Calculated properties

R-3m Bi2Te3(0001) on Cmcm DyCl3(010) was studied in r²SCAN+rVV10, where its interface separation energy equals 0.197 J m⁻², its minimum distance across the interface d_min equals 3.74 angstrom and its interface dipole equals 0.0415 eV.

Within r²SCAN+rVV10, the Ni(111)/ZnGa2O4(001) (spinel structure) interface is found to have an interface spacing of 1.68 angstrom.